Crystal; Symmetry; Theory; High-frequency dielectric constant ε∞ (r2SCAN)
La2Pd2O5; P42/m, No. 84; r2SCAN; 6.57
SrLu2O4; Cmcm; r2SCAN; 3.93
Cu2InBS4; I-4, No. 82; r2SCAN; 7.72
Pb3MoO6; C2/c; r2SCAN; 5.78